DFT results

revTPSS run on Br2Sn (space group P-3m1) (remark: doubtful: it includes the strain energy of another functional's geometry) finished: relative total energy (Pnma phase taken as zero) = 32.36 meV per atom
PBEsol run on CoTaW6 (space group P4/mmm) finished: formation energy = 0.11 eV atom⁻¹
HSE06 run on MoS2Se2Sn (space group Pm), at p = 4 GPa finished: density of electronic states g(E) within roughly 0.2 eV on either side of the Fermi level = 0.204 states/eV per atom
PET-OMat-S (machine-learned potential) run on Hg3ZnSTe3 (space group R3m) finished: cell volume per atom = 32.3 Å3/atom
LDA run on zinc blende Si0.5Ge0.5, [001] axis strained uniaxially by +2% finished: cell volume per atom = 21.1 Å3/atom
LDA run on CaSnTe2 (space group P4/mmm) finished: formation energy = -0.97 eV atom⁻¹
r2SCAN run on Fe2MoNi5 (space group I4/mmm) (remark: doubtful) finished: net magnetization = 0.75 Bohr magnetons per atom
MACE-MPA-0 (machine-learned potential) run on 6H-SiC (space group P63mc) finished: bulk modulus K = 218 GPa [experimental value: bulk modulus 215 GPa (6H, single crystal)]